DFT results

optB88-vdW//r²SCAN+rVV10 predicts that the reaction BuSH → SBu* + H* (by S-H scission, opening one of the surface's Si-O bonds; BuSH = butanethiol) on OH-terminated amorphous SiO2 (4.1 OH nm⁻²) (1.45 nm² supercell) (remark: r2SCAN+rVV10 missed its lab check on barriers; a lower path may exist; one patch of a glass that a learned potential made; the slab has a lower form) has an ETS − EIS, with the adsorbed state as initial state (IS) of 1.60 eV and a ΔETS (vs. separated reactants) of 0.45 eV.
HSE06-D3(BJ)//r²SCAN+rVV10 with a CCSD(T) cluster correction predicts that the etch step (*Si)SiF3 + HF(g) → *SiH + SiF4(g) (HF breaking the last Si-Si back bond; once the site has reacted with 2 F2) on F-terminated Si(110) (one F per surface Si atom) (1.25 nm² surface cell) (remark: r2SCAN+rVV10 missed its lab check on barriers; a higher saddle may lie on the way; a lower path may exist) has an E(TS) − E(adsorbed reactants) of 2.07 eV, a transition state energy ETS referenced to the free reactants of 1.89 eV and a max(E_later − E_earlier) over all pairs of states on the reaction pathway, desorption included of 2.07 eV.